{"formula": "rhombohedral Sc2Co3Si", "sg": "R-3m", "xc": "r²SCAN", "average on-site plus induced spin moment μs per Co [Bohr magnetons]": 0.87}
{"formula": "KTl2ReCl8", "sg": "P2/m", "xc": "r2SCAN+rVV10", "magnetic moment [Bohr magnetons per atom]": 0.17}